{"compound": "niobium metal", "space_group": "Im3̄m, #229", "system": "Mn solute", "method": "optB86b-vdW on r²SCAN geometries", "remark": "the same calculation in r2SCAN missed its lab check; this route is in doubt", "equilibrium E_a for interstitial diffusion, from the ground-state site [eV]": 2.28}
{"compound": "niobium disilicide", "space_group": "P6₂22, #180", "system": "Al solute, element-rich limits at μ_i = μ_i(pure element) or where a vacancy formation energy reaches zero, other compounds neglected", "method": "DFT-r2SCAN", "remark": "not checked against measurements", "Q_int (equilibrium, Nb-rich, from the most stable site) [eV]": 4.73, "Q_int (equilibrium, Si-rich, from the most stable site) [eV]": 3.93}
{"compound": "iridium monosilicide", "space_group": "Pnma, #62", "system": "Mg solute, element-rich limits at μ_i = μ_i(pure element) or where a vacancy formation energy reaches zero, other compounds neglected", "method": "PBEsol on r²SCAN geometries", "remark": "not checked against measurements", "Q_int (equilibrium, Ir-rich, from the most stable site) [eV]": 2.76, "Q_int (equilibrium, Si-rich, from the most stable site) [eV]": 3.62}
{"compound": "tantalum mononitride", "space_group": "P6̄2m, #189", "system": "Pd solute, element-rich limits at μ_i = μ_i(pure element) or where a vacancy formation energy reaches zero, other compounds neglected", "method": "optB86b-vdW on r²SCAN geometries", "remark": "not checked against measurements; may not be converged with the cell's size; this route is in doubt", "Q_int (equilibrium, Ta-rich, from the most stable site) [eV]": 6.84, "Q_int (equilibrium, N-rich, from the most stable site) [eV]": 9.53}
{"compound": "tungsten disilicide", "space_group": "I4/mmm, #139", "system": "Ir solute, element-rich limits at μ_i = μ_i(pure element) or where a vacancy formation energy reaches zero, other compounds neglected", "method": "RPBE on r²SCAN geometries", "remark": "not checked against measurements; may not be converged with the cell's size; this route is in doubt", "Q_int (equilibrium, W-rich, from the most stable site) [eV]": 6.37, "Q_int (equilibrium, Si-rich, from the most stable site) [eV]": 7.28}
{"compound": "dinickel silicide", "space_group": "Pnma, #62", "system": "Ga solute, element-rich limits at μ_i = μ_i(pure element) or where a vacancy formation energy reaches zero, other compounds neglected", "method": "PBEsol on r²SCAN geometries", "remark": "not checked against measurements; this route is in doubt", "Q_int (equilibrium, Ni-rich, from the most stable site) [eV]": 6.17, "Q_int (equilibrium, Si-rich, from the most stable site) [eV]": 4.30}
{"compound": "palladium silicide", "space_group": "P6̄2m, #189", "system": "Cu solute, element-rich limits at μ_i = μ_i(pure element) or where a vacancy formation energy reaches zero, other compounds neglected", "method": "RPBE on r²SCAN geometries", "remark": "not checked against measurements; this route is in doubt", "Q_int (equilibrium, Pd-rich, from the most stable site) [eV]": 2.47, "Q_int (equilibrium, Si-rich, from the most stable site) [eV]": 2.08}
{"compound": "titanium monocarbide", "space_group": "Fm3̄m, #225", "system": "Os solute, element-rich limits at μ_i = μ_i(pure element) or where a vacancy formation energy reaches zero, other compounds neglected", "method": "RPBE on r²SCAN geometries", "remark": "not checked against measurements", "Q_int (equilibrium, Ti-rich, from the most stable site) [eV]": 7.72, "Q_int (equilibrium, C-rich, from the most stable site) [eV]": 8.22}
{"compound": "hafnium monocarbide", "space_group": "Fm3̄m, #225", "system": "Mo solute, element-rich limits at μ_i = μ_i(pure element) or where a vacancy formation energy reaches zero, other compounds neglected", "method": "RPBE on r²SCAN geometries", "remark": "not checked against measurements", "Q_int (equilibrium, Hf-rich, from the most stable site) [eV]": 8.92, "Q_int (equilibrium, C-rich, from the most stable site) [eV]": 10.04}
{"compound": "Nb₄N₃", "space_group": "I4/mmm, #139", "system": "Os solute, element-rich limits at μ_i = μ_i(pure element) or where a vacancy formation energy reaches zero, other compounds neglected", "method": "optB86b-vdW on r²SCAN geometries", "remark": "not checked against measurements", "Q_int (equilibrium, Nb-rich, from the most stable site) [eV]": 6.09, "Q_int (equilibrium, N-rich, from the most stable site) [eV]": 8.11}
{"compound": "tungsten semicarbide", "space_group": "P3̄1m, #162", "system": "Be solute, element-rich limits at μ_i = μ_i(pure element) or where a vacancy formation energy reaches zero, other compounds neglected", "method": "PBEsol on r²SCAN geometries", "remark": "not checked against measurements", "Q_int (equilibrium, W-rich, from the most stable site) [eV]": 2.93, "Q_int (equilibrium, C-rich, from the most stable site) [eV]": 3.03}